Formula & Symmetry & Case & Functional & Remark & Result \\
\hline
Nb₁₆Mg₂C₉ & #12 & close pair & DFT (PBEsol) & - & density of states within about 0.4 eV of the Fermi energy 0.528 states/eV per atom \\
Pd₂ZrSb & #194 & neutral Vac(Pd) defect, 32-atom cell & hybrid DFT (HSE06) & - & density of states within about 0.4 eV of the Fermi energy 0.388 states/eV per atom \\
Sc₂YN(11-20) slab & #166 & 8.1 Å film & DFT (LDA) & doubtful: it includes the strain energy of another functional's geometry & surface energy γ 1.66 J/m2 \\
Ag₃Rh₂Mg₄(10-10) slab & #164 & 11.5 Å film & DFT (LDA) & doubtful: it includes the strain energy of another functional's geometry & surface energy γ 1.79 J/m2 \\